{"formula": "ordered Cd0.75Hg0.25Te", "sg": "Pmm2, no. 25", "case": "Au replacing Cd (site 2 of 2), 1 out of 12", "measured": "Cd0.75Hg0.25Te (alloy, F-43m): optical gap 1.15 eV (film, electrodeposited as x = 0.72, annealed at 300 C with Hg loss, optical absorption)", "xc": "r²SCAN+D3(BJ)", "theoretical widest gap near the Fermi level [eV]": 0.562, "theoretical gap between filled and empty levels [eV]": 0.000}
{"formula": "Ti2TaW2N5", "sg": "P3m1, no. 156", "case": "P replacing N (next to 3 Ta and 3 Ti), 1 out of 20", "xc": "r²SCAN", "density of states within about 0.4 eV of the Fermi level [states/eV per atom]": 0.402}
{"formula": "Mo9NiSi6", "sg": "C2, no. 5", "case": "neutral Mo monovacancy (15-fold site), relative to the pure elements, supercell of 32 atoms", "xc": "optB88-vdW", "remark": "doubtful: it includes the strain energy of another functional's geometry", "formation energy [eV]": 1.59}
{"formula": "YSc2N3", "sg": "Pmmn, no. 59", "case": "C replacing N (next to 4 Sc and 2 Y), x_C = 4.17%", "xc": "PBEsol", "remark": "doubtful: the moment doesn't fit the electron count, so bands are partly filled on this k-mesh", "net spin moment of the cell [μB]": 0.629, "largest spin moment on one atom [μB]": 0.191}